Simulation summary

We ran r2SCAN on substitutional phosphorus on the carbon site adjacent to substitutional beryllium on the silicon site in 4H-carborundum (P6$_{3}$mc, hexagonal) (4H polytype, charge +1, on the Si site with 4 C at 1.89 to 1.90 Å and the C site with 4 Si at 1.89 Å) (remark: such values missed their lab check; the ground state's spin is unsure) and found that its initial-state C 1s binding-energy shift from the perfect crystal (one atom 2.2 Å from the defect's centre, the 3rd highest in value of 3 sorts there) is -0.01 eV, its initial-state C 1s binding-energy shift from the perfect crystal (one atom 2.2 Å from the defect's centre, the 2nd highest in value of 3 sorts there) is 0.11 eV, its initial-state C 1s binding-energy shift from the perfect crystal (one atom 2.2 Å from the defect's centre, the highest in value of 3 sorts there) is 0.50 eV, its initial-state C 1s binding-energy shift from the perfect crystal (mean over 2 atoms 3.4 Å from the defect's centre) is 0.39 eV, its initial-state C 1s binding-energy shift from the perfect crystal (mean over 2 atoms 4.2 Å from the defect's centre, the lower in value of 2 sorts there) is 0.60 eV and its initial-state C 1s binding-energy shift from the perfect crystal (one atom 4.2 Å from the defect's centre, the higher in value of 2 sorts there) is 0.66 eV.